Computed values

## ordered Cd0.5Hg0.5S0.5Te0.5 in R3m, no. 160, -2.4% biaxial strain in the (10-10) plane
r2SCAN meta-GGA results
lattice constant a: 4.474 Å
lattice constant c: 42.13 Å
density: 6.623 g/cm³
mean distance to the nearest neighbour: 2.623 Å
shortest distance from Hg to its first shell of neighbours: 2.617 Å
longest distance from Hg to its first shell of neighbours: 2.822 Å

## chalcopyrite MgSnSb2
r2SCAN meta-GGA results
lattice constant a: 6.565 Å
lattice constant c: 12.92 Å
density: 4.613 g/cm³
mean distance to the nearest neighbour: 2.825 Å

## Ga2Al2N3As in P3m1, no. 156, +3% biaxial strain in the (0001) plane
r2SCAN meta-GGA results
lattice constant a: 3.417 Å
lattice constant c: 10.88 Å
density: 4.684 g/cm³
mean distance to the nearest neighbour: 1.999 Å
shortest distance from As to its first shell of neighbours: 2.300 Å
longest distance from As to its first shell of neighbours: 2.480 Å

## Sc2HfS4 in Cmmm, no. 65
r2SCAN meta-GGA results
lattice constant a: 7.386 Å
lattice constant b: 10.27 Å
lattice constant c: 3.638 Å
density: 4.774 g/cm³
mean distance to the nearest neighbour: 2.574 Å